{"compound": "Mn2WCo3Pt3Ni3", "space_group": "P-1", "method": "MACE-MPA-0 (machine-learned potential)", "transverse speed of sound in a polycrystal [km/s]": 2.888, "elastic Debye temperature [K]": 407.5}
{"compound": "Li6TePo2", "space_group": "No. 71", "method": "PBEsol", "transverse speed of sound in a polycrystal [km/s]": 1.903, "elastic Debye temperature [K]": 218.5}
{"compound": "BaCaMg6La4", "space_group": "No. 139", "method": "PET-OMat-S (machine-learned potential)", "transverse speed of sound in a polycrystal [km/s]": 2.051, "elastic Debye temperature [K]": 212.0}
{"compound": "Si2C3", "space_group": "No. 12", "method": "PBEsol", "transverse speed of sound in a polycrystal [km/s]": 6.833, "elastic Debye temperature [K]": 1050}
{"compound": "Sr2IrPtCN", "space_group": "No. 22", "method": "PBEsol", "transverse speed of sound in a polycrystal [km/s]": 2.384, "elastic Debye temperature [K]": 298.4}
{"compound": "SrBaAl2", "space_group": "Amm2", "method": "HSE06", "transverse speed of sound in a polycrystal [km/s]": 1.967, "elastic Debye temperature [K]": 196.7}
{"compound": "Sr4SeS2Te", "space_group": "No. 47", "method": "PBEsol", "transverse speed of sound in a polycrystal [km/s]": 2.590, "elastic Debye temperature [K]": 275.4}
{"compound": "MgCdZn4Se2Te4", "space_group": "No. 21", "method": "PET-OMAD-S (machine-learned potential)", "transverse speed of sound in a polycrystal [km/s]": 1.919, "elastic Debye temperature [K]": 211.3}